formula & space group & system & theory & remark & result \\
\hline
rutile TiO2 & P42/mnm & +2% uniaxial strain along [001], other dimensions held & DFT (LDA) & - & strain-induced change in total energy 6.450 meV per atom; tension-positive uniaxial stress 10.07 GPa \\
monoclinic PaOBr3 & C2/m & under +2.4% shear between [100] and [010] & r2SCAN+D3(BJ) & - & strain-induced change in total energy 0.238 meV per atom; shear stress 0.107 GPa \\
eta-AuSn4 & Ccce & -0.8% biaxial strain in the (010) plane & DFT-PBE & doubtful & strain-induced change in total energy 1.120 meV per atom \\
PbSnSSe & R3m & -1.6% biaxial strain in the (0001) plane & DFT (LDA) & - & strain-induced change in total energy 3.563 meV per atom; mean biaxial stress (tension positive) -1.405 GPa \\
trigonal ordered In0.5Ga0.5N & P3m1 & -0.75% axial strain in the [1-100] direction & GFN1-xTB (tight binding) & - & strain-induced change in total energy 0.260 meV per atom; tension-positive uniaxial stress -0.757 GPa \\
AgCrS2 & R3m & -4.5% biaxial strain in the (0001) plane, other dimensions held & PET-OMat-S (machine-learned potential) & - & strain-induced change in total energy 39.82 meV per atom; mean biaxial stress (tension positive) -8.385 GPa \\
monoclinic Al2Ga4N3P3 & Cm & biaxially strained by -1.5% in the (100) plane & MACE-MPA-0 (machine-learned potential) & - & strain-induced change in total energy 2.972 meV per atom; mean biaxial stress (tension positive) -2.036 GPa \\
argutite (GeO2) & - & biaxially strained by -1% in the (001) plane & DFT-PBE & - & strain-induced change in total energy 2.290 meV per atom; mean biaxial stress (tension positive) -3.527 GPa \\
monoclinic SnCdO3 & C2/m & -2.4% axial strain in the [010] direction & DFT-PBE & - & strain-induced change in total energy 4.750 meV per atom; tension-positive uniaxial stress -4.261 GPa \\
monoclinic MoTiGeSi3 & C2 & biaxially strained by -0.75% in the (001) plane & PET-MAD-S 1.6 (machine-learned potential) & - & strain-induced change in total energy 1.513 meV per atom; mean biaxial stress (tension positive) -2.364 GPa \\
monoclinic Hg2Pb2SeTe3 & Cm & +2.4% strain along the [010] axis, no transverse cell relaxation & SevenNet-0 (machine-learned potential) & - & strain-induced change in total energy 2.490 meV per atom; tension-positive uniaxial stress 0.910 GPa \\
Li4GeO4 & P-1 & +2% biaxial strain in the (001) plane, other dimensions held & PET-OMat-S (machine-learned potential) & - & strain-induced change in total energy 4.026 meV per atom; mean biaxial stress (tension positive) 2.950 GPa \\